Calculated properties

Sc2Fe3Al (P63/mmc) was studied in DFT (r2SCAN), where its net magnetic moment μ equals 0.0 μB per atom.
Within DFT (r2SCAN), La2Pt4CuSi3 (P-4m2) is found to have a bulk modulus B of 151 GPa.